We ran LAK on r²SCAN geometries on an O atom (bonded to 1 In and 2 Ga; 3.16 Å from the defect) at an O vacancy (charge +2; the missing O was bonded to 1 In, 1 Ga and 1 Zn; nearest metals Ga at 2.2 Å, In at 2.3 Å, Zn at 2.3 Å, Zn at 2.7 Å and Zn at 3.2 Å) in amorphous InGaZnO4 quenched at 3 K/ps (remark: such values missed their lab check; a learned potential made the glass) and found that its C_Q (e²qQ/h) of ¹⁷O is 4.55 MHz.